Simulation summary

We ran r2SCAN with HSE06 band edges on B_i in β-carborundum (each chemical potential set to the energy per atom of the pure element) (remark: a lower state may be missing; an unsure finite-size correction; not checked against measurements) and found that its formation energy with Fermi level in mid gap is 4.42 eV and its most stable charge with Fermi level in mid gap is 3 e. When a single Ru impurity in porous organosilicate glass (SiCOH) with methyl groups numbering two-thirds of the Si atoms (q = 0, mean over supercells) is calculated with r2SCAN meta-GGA (remark: the glass is a bond-switching model; charge or spin leaves the guest in some cells; an electronic state is unsure; a saddle is unconfirmed), the Bader charge of Ru (at the transition state of migration) is 0.40 e, the net spin moment (at the transition state of migration) is 0.7 μB, the distance from Ru to its nearest atom (at the transition state of migration) is 1.54 Å and the strain energy of the glass (at the transition state of migration) is 9.59 eV.